First-principles data

DFT-r2SCAN run on AgCd2AlS4 in Cm, (11-1) surface finished: surface energy = 0.4 J/m²
DFT-r2SCAN run on SrNi2Sb2 in I4/mmm, (103) surface, no spin finished: surface energy = 0.6 J/m²
DFT-r2SCAN run on Ca4PtO6 (11-20) in R-3c finished: surface energy = 1.0 J/m²
r2SCAN+rVV10 run on BaAg2SnS4 (001) in I222 finished: surface energy = 0.5 J/m²
DFT-r2SCAN run on 10H-carborundum (0001) in P3m1 (remark: may be polar) finished: surface energy = 4.3 J/m² [expt.: SiC (hexagonal, P63mc): mean surface energy = 3 J/m²]
DFT-r2SCAN run on YScSe3 (101) in Pnma finished: surface energy = 0.6 J/m²
DFT-r2SCAN run on paraelectric LN (02-21) in R-3c (remark: perhaps lowered by a distortion) finished: surface energy = 1.0 J/m²
DFT-r2SCAN run on Ni5B3 (001) in I4/mcm, no spin finished: surface energy = 2.3 J/m²
DFT-r2SCAN run on Fe13Si2 (032) in P-1 finished: surface energy = 2.4 J/m²
r2SCAN+D4 run on ScGeTe4 in P-1, (10-1) surface finished: surface energy = 0.2 J/m²
DFT-r2SCAN run on LaMg2P2 (10-13) in P-3m1 finished: surface energy = 0.8 J/m²
DFT-r2SCAN run on La2Cu2Al (013) in Immm finished: surface energy = 1.0 J/m²
DFT-r2SCAN run on Mn3Fe13 (001) in Amm2 finished: surface energy = 2.1 J/m²
r2SCAN+rVV10 run on SrZnF4 in Cmc21, (041) surface finished: surface energy = 0.7 J/m²
r2SCAN+rVV10 run on ZrRhCu2 (101) in Pmmn finished: surface energy = 2.2 J/m²
DFT-r2SCAN run on Mn3Fe (110) in Pmmm finished: surface energy = 1.8 J/m²
r2SCAN+rVV10 run on TiSn2O4 (100) in P4_2/mbc finished: surface energy = 0.5 J/m²
DFT-r2SCAN run on SbO(AsO4) in P2_12_12_1, (010) slab finished: surface energy = 1.1 J/m²
r2SCAN+rVV10 run on Ta5W in C2/m, (11-2) surface finished: surface energy = 3.0 J/m²
r2SCAN+rVV10 run on AgHg2BSe4 (211) in I-4 finished: surface energy = 0.4 J/m²
r2SCAN+rVV10 run on Zr6MnBi2 (11-20) in P-62m finished: surface energy = 1.5 J/m²
DFT-r2SCAN run on MgGa5O8 (100) in F-43m finished: surface energy = 0.5 J/m²
DFT-r2SCAN run on InAl2F9 (10-11) in P321 finished: surface energy = 1.1 J/m²
DFT-r2SCAN run on CuAu-ordered GaSb0.5As0.5 (100) finished: surface energy = 0.6 J/m²